First-principles data

[phonons alone in PBEsol, at 300 K] B2 YIn (Pm-3m): electron MFP at room temperature = 9.5 nm
[phonons alone in PBEsol, at 300 K] ZrSb (P213): electron MFP at room temperature = 9.5 nm
[phonons alone in PBEsol, at 300 K] NaGe (sodium germanide) (Cmcm, orthorhombic): electron MFP at room temperature = 12.1 nm
[phonons alone in PBEsol, at 300 K] Sr-Pt compound SrPt (P63/mmc, hexagonal): electron MFP at room temperature = 18.4 nm
[phonons alone in PBEsol, at 300 K] HfTe (hafnium telluride) (P4/nmm, tetragonal): electron MFP at room temperature = 5.0 nm
[phonons alone in PBEsol, at 300 K] Na3Ir4Ge4 (sodium iridium germanide) (I-43m, cubic): electron MFP at room temperature = 3.4 nm
[phonons alone in PBEsol, at 300 K] HfTiInN (hafnium titanium indium nitride) (P-3m1, trigonal): electron MFP at room temperature = 8.6 nm
[phonons alone in PBEsol, at 300 K] KSr2Cu2Br2 (potassium strontium copper bromide) (P-6m2, hexagonal): electron MFP at room temperature = 12.3 nm